{"formula": "Cu2AlBSe4", "sg": "I-4", "case": "-1.5% uniaxial strain along [001]", "xc": "r²SCAN", "lowest ω_opt(Γ) (< 0 if imaginary) [cm-1]": 67.37}
{"formula": "Ba4SrTe5", "sg": "R-3m", "case": "uniaxial ε_[0001] = +3.6%, ε⊥ = 0", "xc": "SevenNet-0 (machine-learned potential)", "lowest ω_opt(Γ) (< 0 if imaginary) [cm-1]": 25.18}
{"formula": "Ga4AlP2As3", "sg": "R3m", "case": "biaxially strained by -1.5% in the (0001) plane", "xc": "HSE06", "lowest ω_opt(Γ) (< 0 if imaginary) [cm-1]": 48.33}
{"formula": "Nb4Mo3Ir", "sg": "Pmmm", "xc": "PBEsol", "lowest ω_opt(Γ) (< 0 if imaginary) [cm-1]": 96.73}
{"formula": "B19 TiPt", "sg": "Pmma", "case": "+2.25% shear strain between [100] and [010]", "xc": "BEEF-vdW", "lowest ω_opt(Γ) (< 0 if imaginary) [cm-1]": 64.80}
{"formula": "VTiSiC3", "sg": "P3m1", "xc": "r²SCAN", "lowest ω_opt(Γ) (< 0 if imaginary) [cm-1]": 107.8}
{"formula": "Y4FeRuNi2", "sg": "I4/mmm", "xc": "PBEsol", "lowest ω_opt(Γ) (< 0 if imaginary) [cm-1]": 86.51}
{"formula": "HfMoS2Te2", "sg": "P-6m2", "xc": "rVV10", "lowest ω_opt(Γ) (< 0 if imaginary) [cm-1]": 21.70}